DFT results

crystal & symmetry & case & method & remark & defect formation enthalpy ΔH$_f$ [eV] \\
\hline
PdIr$_2$Ti$_3$ & #123 & neutral palladium-on-iridium antisite, relative to the pure elements, supercell of 24 atoms & DFT-PBEsol & - & 0.63 \\
La$_2$MgGe$_2$ & #127 & neutral germanium-on-magnesium antisite, relative to the pure elements, supercell of 30 atoms & r²SCAN+SOC & doubtful: it includes the strain energy of another functional's geometry & 0.47 \\